{"compound": "NbTiSr2O6", "space_group": "#123", "system": "-3% (001) biaxial strain", "method": "DFT (PBE)", "lattice parameter along the a axis [Å]": 3.887, "c-axis lattice parameter [Å]": 8.157, "theoretical density [g cm⁻³]": 5.551, "average nearest-neighbor distance ⟨dNN⟩ [Å]": 2.117, "shortest bond length from Nb to its first coordination sphere [Å]": 1.943, "longest Nb bond length in the first coordination shell [Å]": 2.046}
{"compound": "As4Se4BrClI2", "system": "sheet", "method": "DFT (PBE)", "remark": "doubtful: the k-points may have missed a band edge, or a crossing of bands", "CBM effective mass [m_e]": 0.44}
{"compound": "GeSe", "system": "sheet, +2% biaxial strain in its plane", "method": "DFT (PBE)", "remark": "without LO-TO splitting", "highest optical phonon frequency at Γ [cm^-1]": 235}
{"compound": "FeB-type YCu", "space_group": "Pnma", "method": "DFT (PBE)", "atomic volume [Å³ per atom]": 21.4}
{"compound": "Ni3MgO4", "space_group": "#166", "system": "+1.2% (11-20) biaxial strain", "method": "PET-OMat-S (machine-learned potential)", "energy difference ΔE with respect to the unstrained lattice [meV atom⁻¹]": 2.761, "average in-plane stress (tensile positive) [GPa]": 3.912}
{"compound": "HfZrO4 (hafnium zirconate)", "space_group": "#7", "system": "+2.25% biaxial (010) strain at constant perpendicular cell length", "method": "DFT (PBE)", "direction-averaged hole mass mh (harmonic mean) [m_e]": 1.868, "energy difference ΔE with respect to the unstrained lattice [meV atom⁻¹]": 17.01, "average in-plane stress (tensile positive) [GPa]": 10.64}
{"compound": "Sn4Fe7", "space_group": "#187", "method": "DFT-LDA", "density of electronic states g(E) within roughly 0.4 eV on either side of the Fermi level [states/eV per atom]": 1.082, "electron spin polarization in an energy window around EF [%]": -48.33, "largest local spin magnetic moment μ_spin [μ_B]": 2.369}
{"compound": "Cr2YCsO6", "space_group": "#123", "method": "HSE06 hybrid DFT", "total magnetic moment per atom [μB per atom]": 0.40}
{"compound": "LaCsSeTe", "space_group": "#25", "method": "PET-MAD-S 1.6 (machine-learned potential)", "remark": "without LO-TO splitting", "highest optical phonon frequency at Γ [cm^-1]": 168}
{"compound": "Ge2Si", "space_group": "#119", "system": "-1% (110) biaxial strain", "method": "GFN1-xTB (tight binding)", "energy difference ΔE with respect to the unstrained lattice [meV atom⁻¹]": 1.680, "average in-plane stress (tensile positive) [GPa]": -1.154}
{"compound": "purple gold (AuAl2)", "system": "uniaxial ε_[001] = +1.5%, ε⊥ = 0", "experimental value": "unstrained AuAl2 (Fm-3m): band gap 0 eV (a metal, no gap)", "method": "PBEsol+SOC", "theoretical Eg [eV]": 0.00}
{"compound": "β-trigermanium tetranitride", "system": "uniaxial strain ε = -0.8% along [0001]", "method": "DFT (PBE)", "softest optical mode frequency at q = 0 (negative if unstable) [cm^-1]": 105.4, "average high-frequency dielectric constant": 5.226}
{"compound": "InLiB2C2", "space_group": "#164", "method": "LAK", "density of electronic states g(E) within roughly 0.2 eV on either side of the Fermi level [states/eV per atom]": 0.152}
{"compound": "V5Ca4BaO15", "space_group": "#1", "method": "r2SCAN meta-GGA", "largest local spin magnetic moment μ_spin [μ_B]": 1.010}
{"compound": "Cu3InO2", "space_group": "#51", "method": "SevenNet-0 (machine-learned potential)", "formation energy per atom [eV per atom]": -0.52}
{"compound": "WNbS4", "space_group": "#8", "system": "-1.2% (100) biaxial strain", "method": "PBE+D3(BJ)", "atomic volume [Å³ per atom]": 17.4}